First-principles data

[GGA-PBEsol] monoclinic Sc3AlO6 in Cm, lattice fixed to that of Ga3AlO6: effective mass of electrons = 0.85 m0
[GLLB-SC] rhombohedral LiInPI in R3m, under an applied pressure of 2 GPa: effective mass of electrons = 0.40 m0
[GGA-PBE] 2H-tungsten diselenide, +1.5% equibiaxial strain in (0001), other strain components zero: effective mass of electrons = 0.54 m0
[GGA-PBE] monoclinic KBiHf2O6 in C2/m: effective mass of electrons = 1.38 m0